formula & case & method & remark & lower bound on the transition state's imaginary frequency [cm-1] \\
\hline
a-SiO$_{2}$ with F at an areal density of 4.1 × 10¹⁴ cm⁻² & etch step (*O)SiF3 + *Si-F → *O-*Si + SiF4(g), where the two that stay were already bonded before the step (SiF4 leaving, with a neighbour's F; once the site has reacted with 1 HF), initial d(Si-F) = 1.56, 1.57, 1.57 Å and d(Si-O) = 1.61 Å at the reacting Si, 1.61 Å bond broken, cell area 1.45 nm² & r2SCAN+rVV10 & one patch of a glass that a learned potential made; one site of one small amorphous model; the saddle covers only part of the step; the saddle may be that of another motion; the surface is metastable, as it has a lower form; so low a frequency is only rough & 57 \\